Simulation summary

compound, case, theory, remark, net Bader charge of the reacting Si atom at the saddle point [e], net Bader charge of the reacting C atom at the saddle point [e], net Bader charge of the reacting H atom at the saddle point [e], net Bader charge of the reacting N atom at the saddle point [e]
amorphous SiO2 with 4.1 OH groups per square nanometer, "reaction O-SiH(NMe2)2* → O-SiH(NMeCH2)* + HNMe2 (hydrogen transfer between ligands; following O-H* + SiH(NMe2)3 → O-SiH(NMe2)2* + HNMe2; the grafted Si is bonded to one O of the surface), cell cross-section 1.45 nm² parallel to the surface", r²SCAN+rVV10, one patch of a glass that a learned potential made, 3.12, -0.14, 0.43, -1.42